Calculated properties

DFT-LDA predicts that C6GeSi5 in No. 156 (remark: doubtful: it includes the strain energy of another functional's geometry) has a ΔEf of 0.48 eV per atom.